Q: What does DFT-PBEsol give for Au3Pd4V (space group Fmmm) (-2% biaxial strain in the (001) plane)?
A: The density of states within about 0.4 eV of the Fermi level is 0.779 states/eV per atom, the largest spin moment on one atom is 1.288 μB and the mean in-plane stress, positive in tension is -4.119 GPa.

Q: What does DFT-PBEsol give for PtSSi (space group Pca21)?
A: The volume is 16.0 Å³/atom.

Task: estimate the mBEEF result for Hg4Mg2Te7Zn (space group R3m) (remark: doubtful: the gap is so narrow that the bands may be crossed or inverted).
Answer: calculated band gap 0.06 eV

Q: What does DFT-PBEsol give for Fe5Pt3 (space group C2/m)?
A: The formation energy is -0.11 eV/atom.